Computed values

molybdenum phosphide (space group P-6m2), diffusion of interstitial Na by RPBE on r2SCAN geometries (remark: not checked against measurements) => barrier to long-range 3D migration 0.72 eV, solution energy at the highest saddle point, relative to bulk Na 8.35 eV
AlIr (space group Pm-3m), vacancy-mediated La diffusion, on Ir's site, paired with a vacancy of Ir by r²SCAN (remark: not checked against measurements; the ideal crystal is unstable in this method; an upper bound; activation energies built on it missed their lab check) => barrier to long-range 3D migration 4.18 eV, highest transition-state energy among the impurity hops, referenced to the ground-state impurity–vacancy complex 0.92 eV
diffusion of the interstitial B along the (103)[010] symmetric tilt grain boundary in C11b WSi2 by RPBE (remark: not checked against measurements) => migration energy barrier in the [010] direction 2.72 eV, migration energy barrier in the [-301] direction 3.00 eV, lowest activation energy for migration along the boundary minus that in the bulk 1.33 eV, migration barrier in the easiest direction minus the bulk's, plus the segregation energy -0.29 eV
Ti3SiC2 (space group P63/mmc), Ir migration by the interstitial mechanism by PBEsol on r2SCAN geometries (remark: not checked against measurements) => migration energy in the (001) plane 0.59 eV, upper limit on the migration energy for diffusion in all three dimensions 9.46 eV, solution energy at the highest saddle point, relative to bulk Ir 0.95 eV
Ni3Si (space group Pm-3m), Al migration by the vacancy mechanism, on Ni's site, paired with a vacancy of Ni by RPBE on r2SCAN geometries (remark: not checked against measurements; an upper bound; activation energies built on it missed their lab check) => barrier to long-range 3D migration 0.88 eV, highest transition-state energy among the impurity hops, referenced to the ground-state impurity–vacancy complex 0.70 eV
diffusion of the pair of substitutional Ge and a vacancy on Al sites along the Σ5 (310)[001] symmetric tilt grain boundary in L12 Al3Sc by RPBE (remark: not checked against measurements) => migration energy barrier in the [001] direction 1.37 eV, migration energy barrier in the [1-30] direction 2.10 eV, lowest activation energy for migration along the boundary minus that in the bulk 0.31 eV, migration barrier in the easiest direction minus the bulk's, plus the segregation energy -1.08 eV
hafnium carbide (space group Fm-3m), vacancy-mediated Ru diffusion, on C's site, paired with a vacancy of C by optB86b-vdW on r2SCAN geometries (remark: not checked against measurements; activation energies built on it missed their lab check) => barrier to long-range 3D migration 2.70 eV, highest transition-state energy among the impurity hops, referenced to the ground-state impurity–vacancy complex 0.47 eV
AlTiN2 (space group I41/amd), diffusion of interstitial Pd, an ordered alloy by RPBE on r2SCAN geometries (remark: not checked against measurements) => diffusion barrier along [100] 1.62 eV, barrier to long-range 3D migration 1.78 eV, solution energy at the highest saddle point, relative to bulk Pd 10.03 eV